Computed values

When AlCl on the Al-terminated (10-11) surface of Ni2Al3 is calculated with rev-vdW-DF2, the shortest bond from adsorbate Al to surface Al is 2.66 Å and the Al-Cl bond length within the adsorbate is 2.14 Å.